Calculated properties

compound & symmetry & case & theory & remark & result \\
\hline
SnGeSeTe & R3m & - & BEEF-vdW & - & bulk elastic modulus 26 GPa \\
ZnC4H4Se2S2 & C2 & - & GGA-PBEsol & - & static ε_r 5.1 \\
TiWMoSi6 & Fmm2 & - & TM & - & calculated E_gap 0.00 eV \\
Li2ClI & I-42d & biaxially strained by +3% in the (001) plane & HSE & - & calculated direct gap E_g,dir 5.428 eV \\
IrRh2Pt & I4/mmm & - & GGA-PBEsol & without LO-TO splitting & highest phonon wavenumber at q = 0 (without LO–TO splitting) 225 cm⁻¹ \\
Ca4Pt & Pm-3m & - & r²SCAN & - & cell volume per atom 36.2 Å³/atom \\
Ga4In2PSb5 & P3m1 & -2.4% biaxial strain in the (11-20) plane & GGA-PBEsol & - & lowest zone-centre optic mode frequency (negative when imaginary) 21.28 cm⁻¹ \\
RbLiGa2S4 & I-4 & +2% biaxial strain in the (100) plane & HSE & - & calculated direct gap E_g,dir 3.429 eV; strain energy 3.144 meV/atom; average of the two in-plane principal stresses (tension taken as positive) 1.020 GPa \\
TiPtCuIn & F-43m & constrained to the TiNiCuIn lattice & r²SCAN & - & mean nearest-neighbor separation 2.653 Å; mean distance d_avg of the 8 nearest atoms from the Pt site 2.653 Å \\
V2Pd2C & R-3m & - & PET-OMat-S (machine-learned potential) & - & cell volume per atom 12.6 Å³/atom \\
Li2MgTiSe4 & I-4 & - & GGA-PBEsol & - & static ε_r 9.1 \\
Ga3BP4 & P-4m2 & +2.25% biaxial strain in the (001) plane & DFT-LDA & - & lowest zone-centre optic mode frequency (negative when imaginary) 87.32 cm⁻¹ \\
LaGaSe2 & R-3m & - & r²SCAN & - & cell volume per atom 29.7 Å³/atom \\
Rb4SSe & R-3m & - & r²SCAN & - & ρ 3.035 g cm⁻³; mean nearest-neighbor separation 3.390 Å; a-axis lattice constant 5.595 Å; c 27.42 Å; mean radius of the first coordination shell around the rubidium site 3.638 Å \\
HfTiNbN3 & I4mm & - & SevenNet-0 (machine-learned potential) & - & cell volume per atom 11.0 Å³/atom \\
Mg2Sc2MoWO8 & C2/m & +0.75% axial strain in the [010] direction & GGA-PBEsol & not the ground state & net magnetization 0.00 μ_B/atom \\
HgCdSSe & P63mc & - & Stillinger-Weber (force field) & - & bulk elastic modulus 59 GPa \\
CsHSe & R3m & - & GGA-PBEsol & without LO-TO splitting & highest phonon wavenumber at q = 0 (without LO–TO splitting) 2293 cm⁻¹ \\
MnIn & P6/mmm & - & HSE & - & lowest zone-centre optic mode frequency (negative when imaginary) 51.03 cm⁻¹ \\
CaZr2Ru2 & I4/mmm & - & r²SCAN & - & formation energy -0.25 eV per atom \\
Ni4Au & C2/m & - & EAM (force field) & - & G_Hill 46.69 GPa; Hill-averaged Young's modulus 125.9 GPa; Poisson's ratio (Voigt–Reuss–Hill average) 0.349; longitudinal acoustic velocity (polycrystalline average) 4.168 km s⁻¹; polycrystalline transverse sound velocity 2.009 km s⁻¹; elastic-constant Debye temperature T_D 290.5 K \\
TaRuRhAl & I-4m2 & - & PET-OMAD-S (machine-learned potential) & - & cell volume per atom 14.5 Å³/atom \\
K3Ta2PO9 & P-3m1 & - & r²SCAN+D3(BJ)-ATM & - & formation energy -2.59 eV per atom \\
CaMgAgAuCd & C2221 & constrained to the CaMgAgAuZn lattice & WC & - & N(E) within ~0.2 eV of E_F 0.485 states/eV per atom \\